Formula, Case, Functional, Remark, out-of-plane IR intensity per cell [km/mol]
otherwise H-terminated Si(110), "band of the symmetric Si-H stretch of SiH2 bonded to C and Si (one mode per cell) at the reacting site before the step SiH2CH3* → SiH* + CH4(g) (at two bonded surface atoms (Si-SiH2CH3 and Si-H)), cell covering 1.3 square nanometres", rev-vdW-DF2, not checked against measurements, 5.3